DFT-r2SCAN run on amorphous InGaZnO4 (a-InGaZnO4), In atom (bonded to 5 O; to 6 O without the defect; 3.60 Å from the defect) at an O vacancy (charge +2; the missing O was bonded to 2 In and 2 Zn; nearest metals Zn at 2.2 Å, In at 2.4 Å, In at 2.4 Å, Ga at 3.0 Å and Zn at 3.5 Å) (remark: such values missed their lab check, which had only other elements; a learned potential made the glass; includes a lasting rearrangement of the glass) finished: C_Q(¹¹⁵In) = 238 MHz, asymmetry parameter of the nuclear quadrupole interaction = 0.41